{"formula": "ZnErAsO", "sg": "P4/nmm", "case": "at 300 K", "xc": "r²SCAN", "a-axis lattice thermal conductivity of a single 100 nm grain [W m-1 K-1]": 5.3, "intragranular κ_lat along the b axis (grain size 100 nm) [W m-1 K-1]": 5.3, "lattice thermal conductivity along the c axis within a single 100 nm grain [W m-1 K-1]": 1.3}
{"formula": "MnCa₂GeO₆", "sg": "P2₁/c", "case": "at 600 K", "xc": "r2SCAN+U", "a-axis lattice thermal conductivity of a single 100 nm grain [W m-1 K-1]": 3.4, "intragranular κ_lat along the b axis (grain size 100 nm) [W m-1 K-1]": 3.4, "lattice thermal conductivity along the c axis within a single 100 nm grain [W m-1 K-1]": 3.6}
{"formula": "marcasite-type NiSe2", "sg": "Pnnm", "case": "at 300 K", "xc": "r²SCAN", "a-axis lattice thermal conductivity of a single 100 nm grain [W m-1 K-1]": 6.8, "intragranular κ_lat along the b axis (grain size 100 nm) [W m-1 K-1]": 7.3, "lattice thermal conductivity along the c axis within a single 100 nm grain [W m-1 K-1]": 8.7}
{"formula": "TaO2", "sg": "Pbca", "case": "at 600 K", "xc": "r²SCAN", "a-axis lattice thermal conductivity of a single 100 nm grain [W m-1 K-1]": 3.7, "intragranular κ_lat along the b axis (grain size 100 nm) [W m-1 K-1]": 3.8, "lattice thermal conductivity along the c axis within a single 100 nm grain [W m-1 K-1]": 4.0}
{"formula": "Lu6RuO12", "sg": "R-3", "case": "at 600 K", "xc": "r²SCAN", "remark": "metallic, and in good metals electrons carry most of the heat; the lattice part leaves out scattering by electrons, so may be too high", "a-axis lattice thermal conductivity of a single 100 nm grain [W m-1 K-1]": 1.4, "intragranular κ_lat along the b axis (grain size 100 nm) [W m-1 K-1]": 1.4, "lattice thermal conductivity along the c axis within a single 100 nm grain [W m-1 K-1]": 1.6}
{"formula": "LiCaUF₈ (lithium calcium uranium fluoride)", "sg": "I-4", "case": "at 300 K", "xc": "r2SCAN+U", "a-axis lattice thermal conductivity of a single 100 nm grain [W m-1 K-1]": 1.5, "intragranular κ_lat along the b axis (grain size 100 nm) [W m-1 K-1]": 1.5, "lattice thermal conductivity along the c axis within a single 100 nm grain [W m-1 K-1]": 1.4}
{"formula": "InRuO₄ (indium ruthenium oxide)", "sg": "P2/c", "case": "at 300 K", "xc": "r²SCAN", "a-axis lattice thermal conductivity of a single 100 nm grain [W m-1 K-1]": 7.6, "intragranular κ_lat along the b axis (grain size 100 nm) [W m-1 K-1]": 6.5, "lattice thermal conductivity along the c axis within a single 100 nm grain [W m-1 K-1]": 9.7}
{"formula": "MgNiMn₃O₈ (magnesium nickel manganese oxide)", "sg": "R-3m", "case": "at 600 K", "xc": "r2SCAN+U", "a-axis lattice thermal conductivity of a single 100 nm grain [W m-1 K-1]": 7.6, "intragranular κ_lat along the b axis (grain size 100 nm) [W m-1 K-1]": 7.6, "lattice thermal conductivity along the c axis within a single 100 nm grain [W m-1 K-1]": 3.1}